DFT results

| Compound | Space group | Functional | Mean atomic volume [Å3/atom] |
|---|---|---|---|
| TlIn2Hf | No. 119 | DFT-PBEsol | 22 |